{"formula": "ScAgSSe", "sg": "Cm", "case": "-3% biaxial strain in the (010) plane, other dimensions held", "xc": "r²SCAN", "mean distance to the nearest neighbour [Å]": 2.588, "shortest distance from Ag to its first shell of neighbours [Å]": 2.603, "longest distance from Ag to its first shell of neighbours [Å]": 2.787}
{"formula": "ScSeCl", "sg": "F-43m", "xc": "GGA-PBEsol", "lowest optical phonon at the zone centre (negative if imaginary) [cm⁻¹]": 143.2, "onset of strong absorption (10 per μm) [eV]": 2.141, "reflectance at 589 nm [%]": 37.87, "refractive index at 589 nm": 4.167, "extinction coefficient at 589 nm": 0.360, "refractive index at 193 nm": 1.630}
{"formula": "ordered TaGe0.5Si1.5", "sg": "P4/nmm", "case": "with the lattice vectors of W2GeSi3", "xc": "r²SCAN", "phonon-limited resistivity at 300 K [μΩ cm]": 8.4, "experimental value": "unstrained TaGe0.5Si1.5 (alloy, P6222): resistivity 73 μΩ cm (298 K)"}
{"formula": "HfAuAl", "sg": "P63/mmc", "xc": "PET-MAD-S 1.6 (machine-learned potential)", "formation energy [eV/atom]": -0.58}
{"formula": "GaVO4", "sg": "P2/c", "xc": "r²SCAN", "formation energy [eV/atom]": -2.29}
{"formula": "Li3PS3", "sg": "R3m", "xc": "SevenNet-l3i5 (machine-learned potential)", "lowest optical phonon at the zone centre (negative if imaginary) [cm⁻¹]": 117.7}
{"formula": "HfInN2", "sg": "P4/mmm", "xc": "LDA", "volume [Å³/atom]": 12.1}
{"formula": "Cu7Si", "sg": "Fm-3m", "xc": "GGA-PBEsol", "lowest optical phonon at the zone centre (negative if imaginary) [cm⁻¹]": 88.81}
{"formula": "ordered Al0.5Ga0.5Te", "sg": "Cm", "xc": "rVV10", "mean electron effective mass [m_e]": 0.20}
{"formula": "Ba2RuRhPb2", "sg": "P-4m2", "xc": "GGA-PBEsol", "formation energy [eV/atom]": -0.23}
{"formula": "NbVW", "sg": "P-3m1", "xc": "AM05", "remark": "doubtful: it includes the strain energy of another functional's geometry", "energy of mixing from V2W and Nb2W in the P-3m1 structure [meV/atom]": 29.30}
{"formula": "IrNiSn4", "sg": "P4/mmm", "xc": "SevenNet-0 (machine-learned potential)", "remark": "without LO-TO splitting", "highest zone-center phonon frequency [cm-1]": 151}
{"formula": "BaYAg4", "sg": "C2/m", "xc": "r²SCAN", "volume [Å³/atom]": 25.7}
{"formula": "BeZn3Se3Te", "sg": "R3m", "xc": "vdW-DF3-opt2", "formation energy [eV/atom]": -0.56}
{"formula": "MgZn2O3", "sg": "I4/mmm", "case": "biaxially strained by -1.6% in the (001) plane", "xc": "MS-B86bl", "volume [Å³/atom]": 9.8}
{"formula": "SrRh2As2", "sg": "I4/mmm", "xc": "HSE", "density of states within about 0.2 eV of the Fermi level [states/eV per atom]": 0.364}
{"formula": "HgCdSSe", "sg": "P6_3mc", "xc": "HISS", "calculated band gap [eV]": 1.16}
{"formula": "Si3Ge2Sn", "sg": "Imm2", "xc": "GGA-PBEsol", "formation energy [eV/atom]": 0.08}
{"formula": "ordered AlP0.25As0.75", "sg": "Pmm2", "case": "uniaxially strained by -4.5% along [001]", "xc": "GGA-PBEsol", "lowest optical phonon at the zone centre (negative if imaginary) [cm⁻¹]": 86.94, "mean lattice thermal conductivity at 300 K [W/(m K)]": 41.58, "mean lattice thermal conductivity at 300 K with a single isotope of each element [W/(m K)]": 41.58}
{"formula": "InSe", "sg": "I4/mmm", "xc": "HSE06+D3(BJ)", "remark": "doubtful: it includes the strain energy of another functional's geometry", "energy relative to the R3m structure [meV/atom]": 14.80}
{"formula": "Ag2Si", "sg": "P4/nmm", "xc": "PET-OMAD-S (machine-learned potential)", "remark": "doubtful: the cell is unstable against strain in DFT", "elastic constant C11 [GPa]": 123.2, "elastic constant C12 [GPa]": 92.27, "elastic constant C13 [GPa]": 79.22, "elastic constant C33 [GPa]": 195.8, "elastic constant C44 [GPa]": -24.80}
{"formula": "NaSbSe2", "sg": "R-3m", "case": "biaxially strained by +1.5% in the (11-20) plane", "xc": "HSE", "calculated smallest direct gap [eV]": 1.487, "energy relative to the unstrained cell [meV/atom]": 2.807, "mean in-plane stress, positive in tension [GPa]": 1.133, "experimental value": "unstrained NaSbSe2 (Fm-3m): band gap 1.3 eV (298 K, approximate)"}
{"formula": "AuCuIn2Te4", "sg": "I-42m", "xc": "r2SCAN+D3(BJ)-ATM", "calculated band gap [eV]": 0.00}
{"formula": "ScAgGaSn", "sg": "Pmmm", "xc": "GGA-PBEsol", "density of states within about 0.2 eV of the Fermi level [states/eV per atom]": 0.370, "mean Fermi velocity [10⁵ m/s]": 7.199, "shear modulus (Hill average) [GPa]": 40.33, "Young's modulus (Hill average) [GPa]": 104.8, "Drude plasma energy (mean over directions) [eV]": 5.576, "resistivity times mean free path, ρλ (mean over directions) [10⁻¹⁶ Ω m²]": 13.02}
{"formula": "NiB", "sg": "Cmcm", "case": "+6.75% shear strain between [100] and [010]", "xc": "r²SCAN", "remark": "without LO-TO splitting", "highest zone-center phonon frequency [cm-1]": 795}
{"formula": "ZrTa3Si2", "sg": "Fmm2", "xc": "r²SCAN", "electron-phonon coupling constant λ": 0.437, "electrons' mean free path at 300 K [nm]": 4.520}
{"formula": "Zr3SeTe5", "sg": "P3m1", "case": "biaxially strained by +0.8% in the (0001) plane", "xc": "r2SCAN+D3(BJ)", "density of states within about 0.2 eV of the Fermi level [states/eV per atom]": 0.187, "energy relative to the unstrained cell [meV/atom]": 1.257, "mean in-plane stress, positive in tension [GPa]": 0.809}
{"formula": "TaNbW10", "sg": "P-1", "xc": "rMS-RPBEl", "calculated band gap [eV]": 0.00}
{"formula": "Ge2TeSe4S2", "sg": "C2", "case": "uniaxially strained by -2% along [010]", "xc": "rVV10", "remark": "without LO-TO splitting", "highest zone-center phonon frequency [cm-1]": 291}
{"formula": "Ti4NbCo5", "sg": "P4/mmm", "xc": "PBEsol+DMFT", "calculated band gap [eV]": 0.00}
{"formula": "CaPb2I6", "sg": "C2/m", "xc": "MS0", "remark": "doubtful: it includes the strain energy of another functional's geometry", "formation energy [eV/atom]": -1.12}
{"formula": "Ti2CuPdAl2", "sg": "C2/m", "xc": "GGA-PBEsol", "longitudinal speed of sound in a polycrystal [km/s]": 6.437, "transverse speed of sound in a polycrystal [km/s]": 3.652, "elastic Debye temperature [K]": 492.4}